Ba₂LaAg₅Se₆ (C2/m, monoclinic)
functional: MACE-MPA-0 (machine-learned potential)
heat of formation: -1.05 eV atom⁻¹

CaPbZr₂O₆ (I-42m, tetragonal)
functional: r2SCAN meta-GGA
heat of formation: -3.11 eV atom⁻¹

Au₃SbS₃ (R3c, rhombohedral)
functional: DFT-LDA
remark: doubtful: it includes the strain energy of another functional's geometry
heat of formation: -0.16 eV atom⁻¹

CdMgF4 (Cmmm)
functional: GGA-PBEsol
heat of formation: -2.83 eV atom⁻¹

Pt2Ga (P-62m)
functional: DFT-LDA
heat of formation: -0.48 eV atom⁻¹

PbSi₄C₇ (P-6, hexagonal)
functional: MACE-MPA-0 (machine-learned potential)
remark: doubtful: it includes the strain energy of another functional's geometry
heat of formation: 0.69 eV atom⁻¹

CuSbTe₂ (R3m, rhombohedral)
functional: r2SCAN meta-GGA
heat of formation: 0.09 eV atom⁻¹

PbZnS₂ (R3m, rhombohedral)
functional: PET-OMat-S (machine-learned potential)
heat of formation: -0.53 eV atom⁻¹

Au₃Cu₃Sn₅In (P3m1, trigonal)
functional: GGA-PBEsol
heat of formation: -0.14 eV atom⁻¹

Hf2CS2 (I4/mmm)
functional: MACE-MPA-0 (machine-learned potential)
remark: doubtful: it includes the strain energy of another functional's geometry
heat of formation: -0.87 eV atom⁻¹

Mg₁₄MoGa (Amm2, orthorhombic)
functional: PBE+D3(BJ)-ATM
remark: doubtful: it includes the strain energy of another functional's geometry
heat of formation: 0.08 eV atom⁻¹

MgZnW₂O₆ (R3, rhombohedral)
functional: BLYP
heat of formation: -2.03 eV atom⁻¹